First-principles data

* Ti3Ru3Si2Ge (P-6, hexagonal): MACE-MPA-0 (machine-learned potential) (remark: doubtful: it relaxed to a cell whose proportions differ from the given one's by over 8%) G_VRH 78.92 GPa, E_Hill 208.8 GPa, elastic modulus C11 334.4 GPa, elastic modulus C12 142.5 GPa, elastic modulus C13 163.5 GPa, elastic modulus C33 209.2 GPa
* VNiSi (Pnma, orthorhombic), +2.4% uniaxial strain along [001], other dimensions held: r2SCAN meta-GGA calculated bandgap 0.0 eV
* LaGa2Si2 (P-3m1, trigonal), on the lattice of LaAl2Si2: DFT-LDA average DOS within approximately ±0.2 eV of the Fermi level 0.481 states/eV per atom
* Ca3CuN2O (P4/mmm, tetragonal), +2% uniaxial strain along [001]: DFT (PBEsol) volume 15 Å³/atom
* PdAuSn4 (P4/mmm, tetragonal): HSE06 hybrid DFT calculated bandgap 0.0 eV
* BaAs2O6 (C2/c, monoclinic): r2SCAN meta-GGA volume 14 Å³/atom
* In2Ga2BAs5 (C2, monoclinic): BEEF-vdW (remark: doubtful: it includes the strain energy of another functional's geometry) energy relative to the I-4m2 ordering -0.787 meV per atom
* C7H8O2Te (P-1, triclinic), +1.5% uniaxial strain along [010], other dimensions held: r²SCAN+D3(BJ) calculated bandgap 2.2 eV
* NbMoS4 (R3m, rhombohedral), at 3 GPa: r²SCAN+D3(BJ) volume 17 Å³/atom
* CrPt12 (Im-3): SevenNet-l3i5 (machine-learned potential) (remark: not the ground state; without LO-TO splitting) highest phonon wavenumber at q = 0 (without LO–TO splitting) 218 cm^-1
* Mo3Co3Cu (R3m): SevenNet-0 (machine-learned potential) (remark: without LO-TO splitting) highest phonon wavenumber at q = 0 (without LO–TO splitting) 257 cm^-1
* MnInSi (Pnma, orthorhombic): DFT (PBEsol) calculated minimum vertical band gap 0.403 eV
* PbZnSe2 (P4/mmm, tetragonal): DFT-LDA average DOS within approximately ±0.2 eV of the Fermi level 0.239 states/eV per atom, average electron speed at the Fermi level 6.909 10⁵ m/s
* Cd2AuZn3 (R-3m, rhombohedral): SevenNet-l3i5 (machine-learned potential) volume 18 Å³/atom
* PbGe2Si5 (Pmm2, orthorhombic), -1.2% uniaxial strain along [001]: r2SCAN meta-GGA E(ε) − E(0) 1.102 meV per atom, axial stress under uniaxial loading (tensile positive) -1.233 GPa
* Ag3Zn6Ga2BO12 (I222, orthorhombic), +1.5% biaxial strain in the (010) plane: HSE06 hybrid DFT calculated bandgap 1.7 eV